First-principles data

Task: estimate the HSE06 result for the Mg_Si–Hᵢ pair in 4H-SiC (4H polytype, charge 0, spin 1/2, on the quasi-cubic site of Si, about C1 symmetry, nucleus: Si with 4 C at 1.86 to 1.91 Å, 1.87 Å from the atom with the most spin).
Answer: spin-up minus spin-down electron count in the atom's Voronoi cell 0.003 electrons, spin-up minus spin-down s occupation in the atom's PAW sphere -0.003 electrons, PAW-sphere p spin population of the atom -0.007 electrons and d-orbital spin population in the atom's PAW sphere 0.010 electrons

Task: estimate the HSE06 result for the point defect B_Si in β-Si₃N₄ (charge 0, spin 1/2, about Cs symmetry, nucleus: Si with 4 N at 1.72 to 1.81 Å, 1.81 Å from the atom with the most spin, mean of 2 alike).
Answer: spin-up minus spin-down electron count in the atom's Voronoi cell 0.001 electrons, spin-up minus spin-down s occupation in the atom's PAW sphere -0.003 electrons, PAW-sphere p spin population of the atom -0.007 electrons and d-orbital spin population in the atom's PAW sphere 0.005 electrons

Q: What does PBEsol on HSE06 geometries give for interstitial O in monoclinic HfO2 (P21/c) (charge -1, spin 1/2, about C1 symmetry, nucleus: Hf with 7 O at 2.05 to 2.25 Å, 3.17 Å from the atom with the most spin) (remark: this charge is never the stable one)?
A: The spin-up minus spin-down electron count in the atom's Voronoi cell is -0.003 electrons.

Q: What does PBEsol on HSE06 geometries give for the In_Si–Feᵢ pair in diamond cubic Si (charge 0, spin 3/2, about C2v symmetry, nucleus: Si with 4 Si at 2.34 to 2.36 Å, 4.57 Å from the atom with the most spin, mean of 4 alike)?
A: The spin-up minus spin-down electron count in the atom's Voronoi cell is 0.017 electrons.

Task: estimate the PBEsol on HSE06 geometries result for the B_Ge–V_Si pair in zinc-blende SiGe (an ordered alloy, charge -1, spin 1, about C3v symmetry, nucleus: Si with 4 Ge at 2.40 to 2.41 Å, 6.17 Å from the atom with the most spin, mean of 3 alike) (remark: the ground state is unsure).
Answer: spin-up minus spin-down electron count in the atom's Voronoi cell 0.012 electrons

Q: What does r2SCAN on HSE06 geometries give for the point defect B_Si in hafnon (HfSiO₄) (charge +1, spin 1, about C2v symmetry, nucleus: Si with 4 O at 1.62 to 1.63 Å, 3.53 Å from the atom with the most spin, mean of 2 alike) (remark: a lower, rearranged state exists)?
A: The spin-up minus spin-down electron count in the atom's Voronoi cell is -0.001 electrons.

Task: estimate the r2SCAN on HSE06 geometries result for the O_C–V_C pair in diamond (C) (charge -1, spin 3/2, about Cs symmetry, nucleus: C with 3 C at 1.48 Å, with the most spin) (remark: the ground state is unsure).
Answer: spin-up minus spin-down electron count in the atom's Voronoi cell 0.654 electrons

Task: estimate the HSE06 result for N on O's site in rutile SnO2 (P42/mnm) (charge 0, spin 1/2, about C2v symmetry, nucleus: Sn with 6 O at 2.04 to 2.07 Å, 4.7 Å from the atom with the most spin).
Answer: spin-up minus spin-down electron count in the atom's Voronoi cell -0.001 electrons

Task: estimate the r2SCAN on HSE06 geometries result for the V_In–V_P pair in ZB InP (charge -1, spin 1/2, about C3v symmetry, nucleus: In with 3 P at 2.53 to 2.54 Å, with the most spin, mean of 3 alike) (remark: this charge is never the stable one).
Answer: spin-up minus spin-down electron count in the atom's Voronoi cell 0.199 electrons

Q: What does HSE06 give for the point defect Zn_Si in sinoite (Si₂N₂O) (charge 0, spin 1, about C1 symmetry, nucleus: Si with 1 O at 1.61 Å and 3 N at 1.71 to 1.74 Å, 1.74 Å from the atom with the most spin)?
A: The spin-up minus spin-down electron count in the atom's Voronoi cell is 0.002 electrons, the spin-up minus spin-down s occupation in the atom's PAW sphere is -0.003 electrons, the PAW-sphere p spin population of the atom is -0.008 electrons and the d-orbital spin population in the atom's PAW sphere is 0.006 electrons.

Task: estimate the HSE06 result for the point defect Cu_Al in sapphire (Al₂O₃) (charge 0, spin 1, about C3 symmetry, nucleus: Cu with 6 O at 1.93 to 2.00 Å, part of the defect and with the most spin).
Answer: spin-up minus spin-down electron count in the atom's Voronoi cell 1.078 electrons, spin-up minus spin-down s occupation in the atom's PAW sphere -0.008 electrons, PAW-sphere p spin population of the atom -0.013 electrons and d-orbital spin population in the atom's PAW sphere 1.105 electrons

Task: estimate the HSE06 result for F on O's site next to interstitial H in α-quartz SiO2 (P3221) (charge -1, spin 1/2, about C1 symmetry, nucleus: Si with 3 O at 1.64 to 1.66 Å, 1 H at 1.82 Å and 1 Si at 2.58 Å, with the most spin) (remark: this charge is never the stable one).
Answer: spin-up minus spin-down electron count in the atom's Voronoi cell 0.399 electrons, spin-up minus spin-down s occupation in the atom's PAW sphere 0.083 electrons, PAW-sphere p spin population of the atom 0.099 electrons and d-orbital spin population in the atom's PAW sphere 0.021 electrons